DFT results

Compound; Case; Functional; Remark; Dopant segregation energy referenced to the mid-film site, negative when segregation is favored [eV per Sr]
unsupported 6-cation-layer slab model of the rutile (P42/mnm) TiO2 (110) surface; 2×1 cell, bare, doped with 1 Sr for Ti and 1 O vacancy per 38 Å² cell, dopants in the second cation layer; r²SCAN on r²SCAN+rVV10 geometries; the same calculation in r2SCAN+rVV10 missed its lab check; -0.342